Formula & Space group & Method & Remark & Result \\
\hline
yavapaiite-type BaZr(PO4)2 & - & HSE06 & - & calculated band gap 6.21 eV \\
CuNbTe2 & P21/m & r2SCAN & - & volume 22.7 Å³ per atom \\
Ba2CdTeO6 & R-3 & r²SCANh, of the electrons alone, at long wavelengths & - & birefringence 0.002; refractive index 1.974 \\
2H-AlP & - & r2SCAN & - & volume 20.6 Å³ per atom \\
K2ZnO2 & Ibam & TASK & - & calculated excess of the least direct gap over the band gap in TASK 0.00 eV \\
cubic perovskite SrNbO3 & Pm-3m & r2SCAN & - & density 5.76 g/cm³; energy above competing phases 4 meV/atom; cohesive energy 6.44 eV/atom; states at Fermi level 0.24 per eV per atom \\
Al4AsP3 & P-43m & HSE06 & - & calculated least direct gap 1.96 eV; calculated band gap with spin-orbit coupling 1.91 eV; density 2.71 g/cm³; energy above competing phases 6 meV/atom \\
AcBi & Fm-3m & r²SCAN, from the elastic constants & - & longitudinal sound speed of a polycrystal 3.13 km/s; shear sound speed of a polycrystal 1.82 km/s; Debye temperature from the elastic constants 171 K \\
CaMgAu & Pnma & r2SCAN & - & formation energy -0.69 eV per atom \\
Ca5PN5 & Pbcm & HSE06 & - & calculated band gap 2.94 eV \\
CuAlGeSe4 & I-4 & r²SCAN+rVV10 & - & formation energy -0.56 eV per atom \\
Y3N2 & R-3m & r²SCAN+rVV10 & the magnetic order is undecided & net magnetic moment 0.03 μB per atom \\